DFT results

r2SCAN meta-GGA gives Ti₂Ni₉Ge [#123] a Ti 3d orbital occupancy per atom of 2.9, a centre of gravity of the occupied Ti 3d states with respect to the Fermi energy of -2.92 eV, a Ni 3d orbital occupancy per atom of 8.9, a centre of gravity of the occupied Ni 3d states with respect to the Fermi energy of -2.21 eV, a Ge 4s orbital occupancy per atom of 1.5 and a centre of gravity of the occupied Ge 4s states with respect to the Fermi energy of -9.98 eV.

r2SCAN meta-GGA gives Sr₂IrO₃ [#71] a real dielectric function ε1(633 nm) of 3.0 and an imaginary dielectric function ε2(633 nm) of 2.4.

r2SCAN meta-GGA predicts that Co₅Ge [#65] has a mean atomic volume of 11 A^3/atom.

r²SCAN+U predicts that KYbFeO3 [Cmcm] has an enthalpy of formation of -2.3 eV per atom.

r2SCAN meta-GGA gives Ni₅CuGa₂ [#55] a total magnetic moment per atom of 0.1 μB per atom.

r2SCAN meta-GGA gives Rh2IrZn [Cm] a plasma frequency ωp of 5.35 eV, a r.m.s. Fermi speed of 3.89 ×10⁵ m/s, a ρ0λ product of 7.86 ×10⁻¹⁶ Ω m², a min. plasma freq. of 3.30 eV, a largest intraband plasma frequency of 6.78 eV and a product of bulk resistivity and mean free path (ρ0λ) along the optimal axis of 4.92 ×10⁻¹⁶ Ω m².

r2SCAN meta-GGA predicts that PbSc₂S₄ [#62] has a shear elastic modulus of 37.2 GPa, a tensile modulus of 95.6 GPa, a transverse contraction ratio of 0.29, a mass per unit volume of 4.65 g/cm^3, an inverse volume compressibility of 73.2 GPa and a universal anisotropic index of 0.20. In the lab, PbSc2S4 (orthorhombic) shows a density of 4.711 g/cm³ (X-ray density).

r2SCAN meta-GGA gives Mg₂IrAu [#225] a theoretical electronic band gap Eg with SOC included of 0.00 eV.

r²SCAN + spin-orbit coupling predicts that K2NiF4-type Ca₂GeO₄ has a valence-band spin-splitting energy of 0.00 meV, a valence-band spin-splitting coefficient α of 0.00 eV Å, a conduction-band spin splitting of 0.00 meV and a conduction band spin splitting parameter αc of 0.00 eV Å.

r2SCAN meta-GGA predicts that ScIrIn₅ [#123] has a wavelength of the dip in reflectivity of 500 nm and a R at the reflectance dip of 50 %.

r2SCAN meta-GGA predicts that Fe5Ga3Si2 [Cmcm] has a logarithmic derivative of the magnetic moment with respect to volume of 0.99 and an inverse volume compressibility of 130 GPa.

r2SCAN meta-GGA gives Y₃IrSn₃ [#12] an average Y Bader charge of 1.61 e, an average Ir Bader charge of -1.87 e and an average Sn Bader charge of -0.98 e.